DFT results

[B2GP-PLYP-D3(BJ)//ωB97X-D3(BJ)] gas-phase dissociative electron attachment e⁻ + MoO(acac)2 → Mo(acac)2 + O⁻, acac: acetylacetonato (remark: not checked against measurements): thermodynamic threshold (T = 0 K) = 4.88 eV
[PBE0-D3(BJ)//ωB97X-D3(BJ)] the gas-phase dissociative ionization e⁻ + SiH3(NiPr2) → SiH3⁺ + NiPr2 + 2 e⁻ (remark: not checked against measurements): thermodynamic threshold (T = 0 K) = 11.76 eV
[B2GP-PLYP-D3(BJ)//ωB97X-D3(BJ)] dissociative electron attachment to gas-phase TeHI yielding TeH⁻ + I (remark: not checked against measurements): thermodynamic threshold (T = 0 K) = -0.38 eV
[ωB97M-V//ωB97X-D3(BJ)] electron-induced dipolar dissociation of gaseous MnOCl₂ into Cl⁻ and rearranged MnOCl⁺ (remark: not checked against measurements; unsure, as CCSD(T) disagrees; a ground state's spin is unsure): thermodynamic threshold (T = 0 K) = 9.00 eV
[r2SCAN-D4//ωB97X-D3(BJ)] gas-phase dissociative electron attachment e⁻ + SiH2(nBu) → SiH(nBu) + H⁻ (remark: not checked against measurements): thermodynamic threshold (T = 0 K) = 2.35 eV
[B2GP-PLYP-D3(BJ)//ωB97X-D3(BJ)] gas-phase dissociative ionization e⁻ + BMe2(NMe2) → BMe(NMe2)⁺ + CH3 + 2 e⁻ (remark: not checked against measurements): thermodynamic threshold (T = 0 K) = 9.84 eV
[r2SCAN-D4//ωB97X-D3(BJ)] Cl⁻ + SnClBr₂⁺ ion-pair channel of gas-phase SnCl₂Br₂ under electron impact (remark: not checked against measurements): thermodynamic threshold (T = 0 K) = 8.31 eV
[PBE0-D3(BJ)//ωB97X-D3(BJ)] gas-phase dissociative ionization e⁻ + GeMe3(SiH3) → GeMe2(SiH3)⁺ + CH3 + 2 e⁻ (remark: not checked against measurements): thermodynamic threshold (T = 0 K) = 9.71 eV